Computed values

We ran PET-MAD-S 1.6 (machine-learned potential) on ZrSeS (P-4m2) (-0.5% uniaxial strain along [100]) and found that its volume is 25.2 Å³/atom.